formula & system & theory & Al-P bond distance (bond to the leaving group) [angstrom] & imaginary frequency magnitude [cm^-1] \\
\hline
the second transition state in the aqueous cleavage of the Al-P bond of Al(OH)2(H2O)-PH2 (a cluster model of AlP) by H3PO4 & 3 further explicit waters, etchant at 1 mol/L, a path on which the metal first binds the new group; at this point: 3 H transfers & B3LYP-D4/C-PCM & 2.375 & 652 \\
third transition state (TS3) in the aqueous H$_{2}$O$_{2}$ oxidation of the Al-P bond of the Al(OH)$_{2}$(H$_{2}$O)-PH$_{2}$ cluster model of AlP & 3 further explicit waters, etchant at 1 mol/L, multistep oxidation; at this point: 2 H transfers & B3LYP-D4/C-PCM & 2.829 & 1111 \\